DFT results

Task: estimate the ωB97M-V//PBE0-D3(BJ) result for the gas-phase reaction SiF3(NMe2) → SiHF3 + MeN=CH2 (remark: not checked against measurements).
Answer: reaction enthalpy change, ΔH_rxn (298 K) 170.6 kJ/mol, reaction Gibbs free energy at 298 K and 1 bar 123 kJ/mol, reaction Gibbs free energy at 500 K and 1 bar 90 kJ/mol and reaction Gibbs free energy at 700 K and 1 bar 57 kJ/mol

Task: estimate the hybrid DFT (HSE06) result for a Sc interstitial (Sc_i) in Si (silicon) (charge +2, spin 1/2, about C3v symmetry, nucleus: Si with 4 Si at 2.33 to 2.35 Å, 4.82 Å from the atom with the most spin) (remark: the isotropic part lacks core polarization).
Answer: isotropic hyperfine interaction with the ²⁹Si nucleus -19.1 MHz and anisotropic part b of the silicon-29 hyperfine interaction (where A∥ = a + 2b) 0.05 MHz